Calculated properties

According to r2SCAN meta-GGA, rhombohedral Ra2ZrTaO6 (R-3m) has a shear modulus of 98 GPa and a Young's modulus of elasticity of 248 GPa.